Relaxed structures from a DFT study of S on O's site next to a vacancy of O in HfO2 (P21/c)

They can include metastable forms and reference structures, such as a clean host or a free molecule. Learned potentials proposed many of the starting structures, and made any amorphous part.

A periodic cell (Hf48O94S, charge -2), relaxed in HSE06:
143
Lattice="-4.2489 10.3633 -5.2169 4.2489 10.3633 5.2169 11.0918 -5.1816 -5.2374" pbc="T T T"
Hf 7.643 5.398 -8.869
O 6.048 6.497 -7.872
O 6.588 3.836 -7.69
O 6.68 9.065 -7.732
O 8.481 0.904 -7.061
O 3.323 6.044 -7.007
O 8.486 6.032 -7.047
O 8.488 11.252 -7.046
Hf 5.098 10.128 -6.764
Hf 5.05 4.969 -6.716
Hf 7.316 7.549 -6.365
Hf 7.302 2.381 -6.306
Hf 2.158 7.579 -6.296
O -1.159 8.525 -6.11
O 9.026 -1.703 -6.038
O 3.89 3.449 -6.012
O 3.9 8.647 -6.022
O 9.026 8.639 -6.049
O 8.972 3.509 -5.935
O 10.724 -3.961 -5.37
O 5.745 1.255 -5.354
O 10.842 1.305 -5.363
O 10.854 6.437 -5.353
O 0.858 11.641 -5.385
O 0.633 6.409 -5.333
O 5.739 6.437 -5.316
O 5.752 11.618 -5.345
O 10.832 11.602 -5.348
O 6.197 3.922 -5.083
O 1.105 9.085 -5.074
O 6.227 9.098 -5.127
S -1.606 11.162 -5.04
O 8.059 6.883 -4.451
O 8.056 1.7 -4.431
O 2.939 6.903 -4.414
O 3.025 12.085 -4.408
O 8.044 12.072 -4.432
Hf 9.766 7.976 -4.157
Hf -0.481 13.182 -4.163
Hf 9.877 -2.404 -4.145
Hf 4.641 2.793 -4.12
Hf 9.759 2.815 -4.132
Hf -0.493 7.999 -4.143
Hf 4.655 7.981 -4.148
Hf 4.688 13.185 -4.132
Hf 9.751 13.167 -4.138
Hf 6.897 0.189 -3.701
Hf 11.99 0.239 -3.723
Hf 1.75 5.394 -3.702
Hf 6.87 5.403 -3.695
Hf 11.991 5.403 -3.716
Hf 1.783 10.595 -3.727
Hf 6.875 10.568 -3.713
Hf 11.975 10.575 -3.724
Hf 6.887 15.792 -3.699
O 8.618 -0.893 -3.419
O 3.475 4.309 -3.408
O 8.571 4.3 -3.38
O 3.494 9.494 -3.418
O 8.591 9.48 -3.43
O 3.483 14.678 -3.425
O 8.568 14.666 -3.408
O -1.773 9.235 -3.222
O 5.338 1.331 -2.755
O 10.428 1.342 -2.736
O 0.192 6.535 -2.736
O 5.306 6.517 -2.717
O 10.42 6.517 -2.742
O 0.209 11.692 -2.728
O 5.327 11.692 -2.728
O 10.414 11.689 -2.745
O 5.285 16.886 -2.728
O 5.798 -1.337 -2.509
O 0.655 3.878 -2.537
O 5.781 3.855 -2.486
O 10.9 3.854 -2.512
O 0.682 9.05 -2.496
O 5.798 9.026 -2.51
O 10.899 9.024 -2.508
O 0.672 14.208 -2.498
O 5.784 14.21 -2.502
O 7.668 0.889 -1.842
O 12.723 6.045 -1.836
O 2.5 6.066 -1.817
O 7.625 6.071 -1.813
O 2.521 11.245 -1.819
O 7.625 11.231 -1.828
O 2.477 16.369 -1.818
Hf 4.158 -0.162 -1.553
Hf -0.898 4.984 -1.538
Hf 4.208 4.962 -1.519
Hf 9.354 4.991 -1.527
Hf -0.903 10.108 -1.529
Hf 9.34 10.144 -1.538
Hf 4.224 10.151 -1.533
Hf -0.896 15.327 -1.529
Hf 4.215 15.328 -1.53
Hf 6.511 2.385 -1.113
Hf 11.55 2.378 -1.102
Hf 1.325 7.57 -1.101
Hf 6.439 7.565 -1.085
Hf 11.59 7.563 -1.083
Hf 1.324 12.729 -1.098
Hf 6.434 12.732 -1.099
Hf 1.329 17.907 -1.095
Hf 1.276 2.369 -1.042
O 2.987 3.506 -0.769
O 8.199 3.497 -0.787
O 13.251 3.465 -0.812
O 3.042 8.657 -0.81
O 8.156 8.651 -0.806
O 3.042 13.825 -0.801
O 4.871 6.438 -0.118
O 9.989 6.459 -0.116
O 4.853 11.633 -0.125
O 5.345 3.93 0.106
O 10.501 3.947 0.102
O 0.215 4.018 0.059
O 0.236 9.111 0.113
O 5.352 9.098 0.096
O 10.468 9.11 0.099
O 0.239 14.275 0.112
O 5.358 14.275 0.1
O 0.209 19.424 0.123
O 2.078 6.911 0.786
O 7.177 6.914 0.808
O 12.314 6.908 0.794
O 2.078 12.073 0.795
O 7.184 12.073 0.767
O 2.081 17.197 0.75
Hf 3.798 7.996 1.077
Hf 8.9 8.006 1.093
Hf 3.794 13.173 1.087
Hf 6.007 5.389 1.517
Hf 6.022 10.609 1.522
O 2.61 4.335 1.812
O 2.607 9.483 1.8
O 7.726 9.531 1.782
O 2.586 14.654 1.808
O 4.439 6.52 2.487
O 4.463 11.694 2.52
O 4.928 9.027 2.714
Hf 3.365 10.125 3.699

A periodic cell (Hf48O94S, charge -1, net moment 1 μB), relaxed in HSE06:
143
Lattice="-4.2489 10.3633 -5.2169 4.2489 10.3633 5.2169 11.0918 -5.1816 -5.2374" pbc="T T T"
Hf 7.755 5.432 -8.978
O 6.147 6.519 -7.94
O 6.651 3.861 -7.742
O 6.658 9.037 -7.717
O 8.456 0.898 -7.068
O 3.351 6.018 -7.032
O 8.448 6.003 -7.022
O 8.482 11.238 -7.021
Hf 5.077 4.966 -6.753
Hf 5.075 10.142 -6.745
Hf 7.289 2.404 -6.326
Hf 2.145 7.534 -6.318
Hf 7.31 7.549 -6.333
O 9.021 -1.707 -6.053
O 9.031 3.455 -6.061
O 9.04 8.628 -6.071
O 3.908 3.437 -6.013
O 3.915 8.632 -6.037
O 5.735 1.262 -5.356
O 10.837 1.286 -5.351
O 10.848 6.442 -5.352
O 10.887 11.635 -5.368
O 10.748 -3.869 -5.321
O 0.635 6.368 -5.299
O 5.742 6.432 -5.34
O 0.678 11.577 -5.301
O 5.741 11.617 -5.338
O 6.216 3.923 -5.115
O 6.226 9.104 -5.114
O 1.206 9.055 -5.043
O 8.055 1.742 -4.45
O 2.95 6.874 -4.414
O 8.047 6.91 -4.432
O 2.962 12.078 -4.415
O 8.049 12.083 -4.43
Hf 9.765 2.815 -4.155
Hf 4.641 7.983 -4.155
Hf 9.768 7.99 -4.165
O -2.347 12.339 -4.197
Hf 9.765 13.183 -4.158
Hf 9.733 -2.371 -4.117
Hf 4.656 2.786 -4.12
Hf -0.448 7.997 -4.149
Hf -0.493 13.16 -4.126
Hf 4.655 13.164 -4.139
Hf 6.875 0.225 -3.727
Hf 11.982 0.242 -3.686
Hf 1.761 5.396 -3.693
Hf 6.867 5.401 -3.711
Hf 11.991 5.4 -3.705
Hf 1.761 10.592 -3.683
Hf 6.871 10.575 -3.707
Hf 11.977 10.602 -3.742
Hf 6.875 15.757 -3.706
O -1.611 9.541 -3.467
O 8.634 -0.806 -3.449
O 3.471 4.292 -3.405
O 8.591 4.322 -3.436
O 3.491 9.499 -3.417
O 8.593 9.493 -3.435
O 3.471 14.659 -3.415
O 8.586 14.669 -3.424
O 10.409 11.707 -2.754
O 5.33 1.327 -2.732
O 10.427 1.361 -2.727
O 0.197 6.524 -2.713
O 5.301 6.505 -2.729
O 10.42 6.53 -2.741
O 0.174 11.703 -2.713
O 5.31 11.686 -2.725
O 5.292 16.81 -2.748
O 6.006 -1.389 -2.629
O 5.786 3.842 -2.503
O 0.628 3.89 -2.488
O 10.899 3.863 -2.51
O 0.677 9.047 -2.484
O 5.793 9.019 -2.505
O 10.913 9.041 -2.544
O 0.673 14.193 -2.51
O 5.788 14.181 -2.495
O 7.62 0.872 -1.815
O 2.494 6.041 -1.788
O 7.617 6.053 -1.827
O 12.736 6.053 -1.819
O 2.503 11.238 -1.799
O 7.61 11.22 -1.803
O 2.498 16.405 -1.806
Hf 4.43 -0.478 -1.493
Hf -0.94 5.023 -1.53
Hf 4.215 4.953 -1.529
Hf 9.328 4.963 -1.539
Hf 4.224 10.142 -1.536
Hf 9.339 10.142 -1.546
Hf -0.901 10.155 -1.53
Hf -0.878 15.346 -1.54
Hf 4.226 15.317 -1.528
S 2.244 0.399 -1.218
Hf 6.427 2.352 -1.087
Hf 11.554 2.389 -1.094
Hf 6.445 7.549 -1.099
Hf 1.317 7.57 -1.093
Hf 11.557 7.568 -1.115
Hf 1.32 12.741 -1.088
Hf 6.438 12.726 -1.075
Hf 1.379 17.939 -1.095
Hf 1.186 2.542 -1.008
O 3.02 3.422 -0.822
O 8.154 3.465 -0.812
O 13.266 3.48 -0.832
O 3.051 8.635 -0.817
O 8.156 8.64 -0.809
O 3.045 13.815 -0.811
O 4.871 6.435 -0.126
O 9.989 6.433 -0.139
O 4.872 11.601 -0.114
O 10.467 9.117 0.047
O 5.331 3.92 0.096
O 10.468 3.923 0.102
O 0.185 3.996 0.136
O 0.237 9.121 0.114
O 5.365 9.095 0.1
O 0.243 14.302 0.095
O 5.364 14.252 0.124
O 0.209 19.464 0.109
O 2.033 6.94 0.817
O 7.187 6.884 0.789
O 12.263 6.936 0.803
O 2.053 12.106 0.81
O 2.077 17.326 0.785
O 7.179 12.049 0.864
Hf 3.776 7.967 1.075
Hf 8.922 7.959 1.078
Hf 3.778 13.175 1.083
Hf 6.004 5.384 1.509
Hf 6.011 10.516 1.507
O 2.658 4.405 1.77
O 2.622 9.518 1.79
O 7.762 9.458 1.832
O 2.607 14.713 1.778
O 4.448 6.484 2.475
O 4.448 11.732 2.482
O 4.87 8.944 2.656
Hf 3.391 10.165 3.687

A periodic cell (Hf48O94S), relaxed in HSE06:
143
Lattice="-4.2489 10.3633 -5.2169 4.2489 10.3633 5.2169 11.0918 -5.1816 -5.2374" pbc="T T T"
Hf 7.508 5.507 -8.96
O 6.066 6.593 -7.916
O 6.652 3.887 -7.746
O 6.656 9.061 -7.738
O 8.496 0.893 -7.068
O 8.433 6.018 -7.069
O 3.354 6.017 -7.034
O 8.475 11.237 -7.034
Hf 5.084 10.155 -6.753
Hf 5.06 4.957 -6.731
Hf 2.21 7.558 -6.352
Hf 7.312 2.391 -6.334
Hf 7.304 7.57 -6.317
O 9.044 3.474 -6.122
O 3.936 8.618 -6.053
O 9.035 8.642 -6.063
O 8.991 -1.697 -6.046
O 3.907 3.443 -6.024
O 10.767 -3.891 -5.355
O 10.851 1.282 -5.364
O 0.71 6.338 -5.364
O 10.842 6.445 -5.355
O 5.74 1.257 -5.35
O 5.74 6.426 -5.329
O 0.642 11.621 -5.322
O 5.734 11.615 -5.343
O 10.899 11.641 -5.344
O 6.224 3.915 -5.122
O 1.187 9.038 -5.135
O 6.223 9.103 -5.117
O 8.049 1.734 -4.457
O 2.938 6.889 -4.416
O 8.051 6.909 -4.445
O 2.938 12.057 -4.418
O 8.045 12.077 -4.435
O -2.378 12.328 -4.317
Hf 9.721 -2.312 -4.158
Hf 9.77 2.813 -4.174
Hf -0.288 7.76 -4.211
Hf 9.765 7.999 -4.156
Hf 4.644 13.151 -4.153
Hf 9.755 13.167 -4.166
Hf 4.676 2.774 -4.133
Hf 4.643 7.982 -4.138
S -1.373 9.854 -4.09
Hf -0.501 13.18 -4.122
Hf 6.843 0.231 -3.696
Hf 11.986 0.231 -3.714
Hf 1.827 5.328 -3.693
Hf 6.871 5.399 -3.711
Hf 11.981 5.4 -3.713
Hf 1.726 10.561 -3.697
Hf 6.869 10.574 -3.704
Hf 11.998 10.591 -3.719
Hf 6.875 15.755 -3.725
O 8.597 4.321 -3.452
O 8.575 -0.837 -3.425
O 3.52 4.287 -3.409
O 3.467 9.488 -3.424
O 8.588 9.489 -3.423
O 3.474 14.659 -3.425
O 8.605 14.686 -3.437
O 5.318 16.861 -2.752
O 5.305 1.334 -2.723
O 10.415 1.353 -2.749
O 0.252 6.427 -2.718
O 5.305 6.511 -2.722
O 10.414 6.53 -2.748
O 5.304 11.686 -2.727
O 10.429 11.719 -2.741
O 0.223 11.766 -2.681
O 5.783 -1.329 -2.505
O 0.679 3.82 -2.501
O 5.812 3.846 -2.501
O 10.895 3.855 -2.522
O 0.667 8.984 -2.485
O 5.784 9.024 -2.503
O 10.903 9.047 -2.517
O 0.676 14.238 -2.491
O 5.794 14.187 -2.516
O 7.623 0.879 -1.822
O 2.529 6.024 -1.792
O 7.621 6.065 -1.829
O 12.711 6.05 -1.82
O 2.49 11.216 -1.804
O 7.62 11.23 -1.82
O 2.524 16.415 -1.811
O 2.451 0.804 -1.714
Hf 4.238 15.291 -1.56
Hf -0.892 4.969 -1.532
Hf 4.252 4.958 -1.514
Hf 9.325 4.963 -1.543
Hf 4.213 10.145 -1.533
Hf 9.334 10.147 -1.533
Hf -0.88 10.201 -1.52
Hf -0.882 15.359 -1.525
Hf 4.143 -0.312 -1.415
Hf 1.319 2.394 -1.068
Hf 6.427 2.355 -1.09
Hf 11.54 2.379 -1.11
Hf 1.348 7.548 -1.086
Hf 6.444 7.561 -1.087
Hf 11.534 7.561 -1.105
Hf 6.439 12.719 -1.084
Hf 1.336 12.756 -1.088
Hf 1.396 17.936 -1.091
O 3.065 3.422 -0.83
O 8.153 3.461 -0.814
O 13.25 3.454 -0.836
O 3.063 8.627 -0.808
O 8.146 8.665 -0.787
O 3.064 13.813 -0.814
O 4.88 6.438 -0.11
O 9.978 6.434 -0.138
O 4.872 11.605 -0.111
O 5.342 3.924 0.117
O 10.466 3.919 0.092
O 0.201 3.975 0.09
O 0.243 9.125 0.107
O 5.361 9.106 0.122
O 10.454 9.11 0.106
O 5.373 14.241 0.112
O 0.243 14.299 0.114
O 0.182 19.506 0.1
O 2.063 6.93 0.815
O 7.187 6.895 0.795
O 12.272 6.927 0.793
O 2.061 12.089 0.804
O 7.19 12.062 0.82
O 2.132 17.274 0.775
Hf 3.798 7.987 1.09
Hf 8.89 7.993 1.104
Hf 3.794 13.152 1.087
Hf 6.004 5.393 1.519
Hf 6.008 10.566 1.546
O 2.655 4.394 1.781
O 2.62 9.501 1.799
O 2.622 14.678 1.792
O 7.7 9.469 1.874
O 4.463 6.53 2.5
O 4.436 11.685 2.501
O 4.934 9.024 2.735
Hf 3.337 10.141 3.682

A periodic cell (Hf48O94S, charge +1, net moment 1 μB), relaxed in HSE06:
143
Lattice="-4.2489 10.3633 -5.2169 4.2489 10.3633 5.2169 11.0918 -5.1816 -5.2374" pbc="T T T"
Hf 7.763 5.409 -8.975
O 6.155 6.501 -7.941
O 6.656 3.852 -7.743
O 6.649 9.026 -7.721
O 8.468 0.893 -7.07
O 3.369 6.015 -7.019
O 8.455 5.991 -7.029
O 8.463 11.22 -7.025
Hf 5.103 4.955 -6.751
Hf 5.085 10.146 -6.738
Hf 7.301 2.399 -6.335
Hf 2.222 7.498 -6.31
Hf 7.309 7.536 -6.335
O 9.04 3.448 -6.062
O 9.034 8.61 -6.074
O 9.017 -1.713 -6.036
O 3.906 3.437 -6.009
O 3.91 8.626 -6.031
O 5.746 1.263 -5.351
O 10.855 6.437 -5.359
O 10.855 11.609 -5.368
O 10.771 -3.898 -5.327
O 10.841 1.263 -5.347
O 0.623 6.425 -5.321
O 5.733 6.432 -5.336
O 0.695 11.628 -5.332
O 5.726 11.619 -5.332
O 6.223 3.923 -5.125
O 1.054 9.087 -5.148
O 6.22 9.103 -5.116
O 8.062 1.732 -4.447
O 2.925 6.902 -4.401
O 8.046 6.903 -4.435
O 2.954 12.102 -4.4
O 8.035 12.08 -4.431
Hf 9.778 2.818 -4.157
Hf 9.765 7.986 -4.16
O -2.33 12.323 -4.204
Hf 9.747 -2.397 -4.119
Hf 4.65 2.801 -4.147
Hf -0.436 7.947 -4.096
Hf 4.66 7.981 -4.139
Hf -0.487 13.171 -4.122
Hf 4.669 13.171 -4.121
Hf 9.741 13.176 -4.144
Hf 6.93 0.217 -3.755
Hf 11.972 0.23 -3.692
Hf 1.763 5.382 -3.685
Hf 6.876 5.397 -3.711
Hf 11.991 5.402 -3.72
Hf 1.77 10.593 -3.687
Hf 6.871 10.572 -3.704
Hf 11.982 10.585 -3.732
Hf 6.871 15.75 -3.706
O -1.606 9.504 -3.472
O 8.62 -0.842 -3.435
O 3.481 4.313 -3.421
O 8.591 4.311 -3.432
O 3.476 9.497 -3.432
O 8.592 9.492 -3.433
O 3.475 14.678 -3.408
O 8.58 14.666 -3.413
O 10.414 11.701 -2.753
O 5.33 1.309 -2.739
O 10.407 1.347 -2.726
O 0.188 6.523 -2.714
O 5.298 6.498 -2.723
O 10.421 6.527 -2.742
O 0.182 11.695 -2.737
O 5.308 11.69 -2.716
O 5.307 16.853 -2.727
O 5.907 -1.404 -2.554
O 5.786 3.827 -2.514
O 0.641 3.877 -2.479
O 10.905 3.858 -2.519
O 0.69 9.027 -2.51
O 5.781 9.016 -2.508
O 10.913 9.04 -2.531
O 0.673 14.197 -2.508
O 5.785 14.194 -2.486
O 7.592 0.851 -1.808
O 2.482 6.014 -1.775
O 7.619 6.049 -1.825
O 12.736 6.058 -1.824
O 2.496 11.231 -1.811
O 7.609 11.225 -1.798
O 2.516 16.47 -1.816
Hf 4.534 -0.207 -1.57
Hf -0.936 4.993 -1.52
Hf 4.22 4.954 -1.53
Hf 9.346 4.977 -1.547
Hf 4.22 10.146 -1.537
Hf -0.895 10.151 -1.536
Hf 9.338 10.15 -1.545
Hf -0.907 15.318 -1.541
Hf 4.214 15.327 -1.527
S 2.243 0.23 -1.132
Hf 6.484 2.412 -1.076
Hf 11.544 2.38 -1.098
Hf 6.446 7.547 -1.1
Hf 1.323 7.562 -1.082
Hf 11.557 7.565 -1.11
Hf 1.324 12.745 -1.086
Hf 6.432 12.725 -1.071
Hf 1.248 17.889 -1.106
Hf 1.219 2.505 -0.998
O 3.055 3.361 -0.856
O 8.179 3.475 -0.802
O 13.256 3.466 -0.835
O 3.054 8.627 -0.824
O 8.157 8.646 -0.807
O 3.044 13.828 -0.805
O 4.868 6.439 -0.118
O 9.987 6.44 -0.132
O 4.87 11.603 -0.109
O 5.343 3.938 0.094
O 10.476 3.928 0.104
O 0.205 3.956 0.125
O 0.244 9.115 0.101
O 5.366 9.101 0.099
O 10.474 9.115 0.076
O 0.238 14.292 0.101
O 5.358 14.275 0.125
O 0.186 19.434 0.112
O 2.025 6.94 0.824
O 7.185 6.9 0.788
O 12.267 6.92 0.809
O 2.068 12.102 0.807
O 2.073 17.321 0.754
O 7.172 12.049 0.89
Hf 3.763 7.964 1.065
Hf 8.915 7.966 1.061
Hf 3.788 13.168 1.089
Hf 6.007 5.396 1.513
Hf 5.999 10.495 1.505
O 2.656 4.402 1.753
O 2.621 9.527 1.779
O 2.614 14.702 1.788
O 7.784 9.488 1.856
O 4.433 6.478 2.495
O 4.514 11.718 2.503
O 4.846 8.93 2.65
Hf 3.355 10.151 3.686

A periodic cell (Hf48O94S, charge +2), relaxed in HSE06:
143
Lattice="-4.2489 10.3633 -5.2169 4.2489 10.3633 5.2169 11.0918 -5.1816 -5.2374" pbc="T T T"
Hf 7.544 5.151 -8.936
O 6.16 6.445 -7.879
O 6.63 3.827 -7.71
O 6.604 9.071 -7.735
O 8.491 0.901 -7.053
O 8.482 11.271 -7.079
O 3.356 6.058 -7.03
Hf 5.048 10.178 -6.762
Hf 5.033 4.972 -6.713
Hf 7.303 2.364 -6.297
Hf 2.186 7.576 -6.319
Hf 7.201 7.684 -6.265
O 9.064 -1.731 -6.016
O 3.88 3.47 -5.987
O 8.966 3.617 -6.038
O -1.222 8.662 -6.004
O 3.904 8.656 -6.016
O 8.917 8.814 -5.92
O 10.852 1.259 -5.361
O 10.86 6.432 -5.411
O 5.723 11.62 -5.352
O 10.844 11.601 -5.351
O 5.745 1.258 -5.336
O 0.624 6.456 -5.343
O 5.713 6.456 -5.306
O 0.616 11.656 -5.325
O 6.201 3.928 -5.111
O 1.102 9.12 -5.116
O 6.197 9.107 -5.106
O 8.137 6.747 -4.646
O 8.076 1.713 -4.464
O 8.032 12.023 -4.47
O 2.967 12.076 -4.456
O 2.928 6.894 -4.414
Hf 9.767 2.833 -4.161
Hf -0.47 7.971 -4.158
Hf 9.764 7.991 -4.174
Hf 9.686 13.092 -4.168
Hf 9.779 -2.371 -4.125
Hf 4.641 2.797 -4.123
Hf 4.635 7.961 -4.113
Hf -0.286 13.235 -4.058
Hf 4.671 13.178 -4.143
Hf 6.866 0.218 -3.719
Hf 12.008 0.233 -3.723
Hf 1.761 5.401 -3.708
Hf 6.877 5.39 -3.714
Hf 11.989 5.403 -3.729
Hf 1.844 10.571 -3.728
Hf 6.862 10.562 -3.68
Hf 11.976 10.565 -3.721
Hf 6.884 15.758 -3.717
O 8.571 -0.89 -3.431
O 8.561 4.271 -3.392
O 8.539 9.401 -3.355
O -1.716 9.456 -3.394
O 3.508 9.473 -3.398
O 8.596 14.645 -3.404
O 3.484 14.662 -3.404
O 3.438 4.259 -3.349
O 10.409 1.357 -2.756
O 10.44 6.517 -2.763
O 0.409 11.693 -2.753
O 5.301 1.332 -2.725
O 0.202 6.511 -2.735
O 5.29 6.48 -2.706
O 5.319 11.687 -2.726
O 10.413 11.687 -2.738
S -2.201 12.116 -2.735
O 5.323 16.882 -2.741
O 5.79 -1.32 -2.506
O 0.659 3.857 -2.52
O 5.777 3.852 -2.494
O 10.898 3.866 -2.537
O 0.665 9.022 -2.516
O 5.803 9.005 -2.498
O 10.907 9.032 -2.513
O 0.705 14.226 -2.48
O 5.805 14.205 -2.509
O 7.616 0.901 -1.852
O 7.668 6.133 -1.895
O 2.489 6.007 -1.784
O 12.759 6.073 -1.844
O 2.576 11.222 -1.795
O 7.639 11.259 -1.832
O 2.54 16.436 -1.823
O 2.47 0.883 -1.715
Hf -0.789 10.123 -1.573
Hf 4.215 -0.196 -1.513
Hf 4.206 4.947 -1.502
Hf -0.913 4.99 -1.526
Hf 9.339 4.98 -1.547
Hf 4.25 10.138 -1.507
Hf 9.332 10.13 -1.53
Hf -0.914 15.35 -1.52
Hf 4.25 15.333 -1.538
Hf 1.275 2.453 -1.19
Hf 6.457 2.389 -1.108
Hf 11.518 2.375 -1.133
Hf 1.35 7.543 -1.089
Hf 6.45 7.556 -1.089
Hf 11.571 7.559 -1.108
Hf 1.382 12.724 -1.093
Hf 6.438 12.729 -1.083
Hf 1.335 17.9 -1.1
O 8.151 3.503 -0.8
O 13.229 3.468 -0.823
O 3.062 8.624 -0.814
O 8.14 8.68 -0.76
O 3.061 13.842 -0.802
O 3.013 3.362 -0.666
O 4.883 6.44 -0.11
O 10.018 6.45 -0.133
O 4.885 11.62 -0.102
O -0.03 1.238 -0.049
O 0.284 3.897 0.12
O 10.476 3.926 0.091
O 5.394 3.955 0.113
O 0.25 9.107 0.08
O 5.365 9.107 0.127
O 10.485 9.102 0.098
O 0.232 14.262 0.109
O 5.361 14.299 0.107
O 0.173 19.39 0.071
O 2.063 6.927 0.793
O 7.22 6.886 0.774
O 12.361 6.858 0.769
O 2.078 12.077 0.79
O 7.184 12.064 0.818
O 2.069 17.244 0.783
Hf 3.798 7.981 1.08
Hf 8.913 8.006 1.084
Hf 3.78 13.176 1.062
Hf 6.05 5.433 1.529
Hf 6.007 10.568 1.541
O 2.691 4.401 1.767
O 2.613 9.489 1.81
O 7.715 9.491 1.842
O 2.602 14.669 1.817
O 4.469 6.532 2.5
O 4.429 11.713 2.494
O 4.918 9.038 2.724
Hf 3.338 10.125 3.667

A periodic cell (Hf48O94S, charge +3, net moment 1 μB), relaxed in HSE06:
143
Lattice="-4.2489 10.3633 -5.2169 4.2489 10.3633 5.2169 11.0918 -5.1816 -5.2374" pbc="T T T"
Hf 7.719 5.335 -8.928
O 6.159 6.49 -7.945
O 6.642 3.855 -7.729
O 6.648 9.014 -7.728
O 8.507 0.934 -7.113
O 8.482 6.041 -7.076
O 8.464 11.21 -7.051
O 3.36 6.023 -7.019
Hf 5.087 4.96 -6.74
Hf 5.083 10.143 -6.737
Hf 7.315 2.405 -6.338
Hf 2.22 7.499 -6.305
Hf 7.295 7.533 -6.324
O 9.019 -1.705 -6.031
O 3.899 3.444 -6.012
O 9.034 3.487 -6.03
O 3.887 8.64 -6.023
O 9.013 8.613 -6.046
O 5.766 1.273 -5.371
O 10.87 6.437 -5.357
O 0.725 11.641 -5.36
O 10.819 11.569 -5.371
O 10.808 -3.926 -5.328
O 10.852 1.235 -5.335
O 0.592 6.444 -5.31
O 5.723 6.437 -5.334
O 5.71 11.621 -5.334
O 0.93 9.056 -5.194
O 6.225 3.93 -5.127
O 6.209 9.099 -5.12
O 8.092 1.723 -4.471
O 8.059 6.878 -4.451
O 8.022 12.057 -4.45
O 2.907 6.909 -4.402
O -2.182 12.102 -4.39
O 2.953 12.115 -4.401
Hf 4.662 2.818 -4.167
Hf 9.763 7.985 -4.155
Hf -0.417 13.173 -4.151
Hf 9.747 -2.412 -4.124
Hf 9.788 2.829 -4.149
Hf 4.656 7.977 -4.139
Hf 4.672 13.182 -4.113
Hf 9.694 13.16 -4.125
Hf -0.41 7.913 -4.008
Hf 6.969 0.221 -3.79
Hf 11.962 0.212 -3.694
Hf 1.778 5.371 -3.686
Hf 6.883 5.397 -3.707
Hf 11.999 5.405 -3.724
Hf 1.778 10.601 -3.691
Hf 6.86 10.564 -3.703
Hf 11.988 10.582 -3.737
Hf 6.862 15.757 -3.705
O 8.634 -0.852 -3.441
O 3.49 4.318 -3.435
O 8.586 4.295 -3.405
O -1.639 9.429 -3.407
O 3.458 9.49 -3.435
O 8.575 9.468 -3.41
O 3.463 14.695 -3.397
O 8.566 14.664 -3.406
O 5.365 1.342 -2.785
O 0.194 11.699 -2.753
O 10.428 11.702 -2.765
O 10.405 1.341 -2.725
O 0.203 6.521 -2.684
O 5.3 6.497 -2.723
O 10.437 6.532 -2.738
O 5.305 11.694 -2.717
O 5.299 16.876 -2.718
O 5.918 -1.386 -2.568
O 5.793 3.841 -2.516
O 0.636 3.873 -2.484
O 10.916 3.863 -2.52
O 0.697 9.026 -2.503
O 5.768 9.019 -2.511
O 10.926 9.059 -2.537
O 0.68 14.213 -2.516
O 5.772 14.209 -2.483
O 7.583 0.846 -1.818
O 2.486 6.001 -1.776
O 7.64 6.082 -1.833
O 12.752 6.077 -1.832
O 2.498 11.242 -1.829
O 7.618 11.251 -1.818
O 2.524 16.563 -1.839
Hf 4.629 -0.132 -1.632
Hf 4.21 10.149 -1.553
Hf 9.336 10.165 -1.552
Hf -0.937 15.271 -1.551
Hf -0.934 4.984 -1.516
Hf 4.227 4.958 -1.541
Hf 9.359 4.989 -1.547
Hf -0.891 10.158 -1.528
Hf 4.202 15.35 -1.527
Hf 6.525 2.441 -1.09
Hf 11.528 2.365 -1.11
Hf 1.336 7.551 -1.061
Hf 6.45 7.551 -1.106
Hf 11.554 7.576 -1.112
Hf 6.431 12.735 -1.086
Hf 1.329 12.752 -1.086
Hf 1.122 17.844 -1.115
Hf 1.226 2.485 -1.03
S 2.315 0.028 -0.905
O 3.075 3.318 -0.901
O 8.189 3.499 -0.787
O 13.246 3.45 -0.841
O 3.052 8.628 -0.816
O 3.036 13.856 -0.793
O 8.121 8.716 -0.748
O 4.878 6.449 -0.118
O 9.976 6.465 -0.123
O 4.874 11.607 -0.115
O 0.245 3.896 0.114
O 5.348 3.95 0.09
O 10.481 3.937 0.104
O 0.261 9.106 0.107
O 5.353 9.111 0.093
O 10.472 9.119 0.068
O 0.238 14.281 0.098
O 5.361 14.281 0.122
O 0.14 19.392 0.132
O 2.103 17.362 0.664
O 2.051 6.909 0.822
O 7.193 6.914 0.778
O 12.276 6.907 0.795
O 2.097 12.09 0.798
O 7.195 12.02 0.888
Hf 3.757 7.969 1.06
Hf 8.914 7.976 1.057
Hf 3.794 13.18 1.079
Hf 5.976 10.501 1.442
Hf 6.016 5.421 1.511
O 2.605 4.285 1.756
O 2.646 9.528 1.792
O 2.621 14.711 1.783
O 7.723 9.47 2.005
O 4.394 6.483 2.492
O 4.617 11.702 2.519
O 4.905 8.98 2.695
Hf 3.319 10.139 3.707
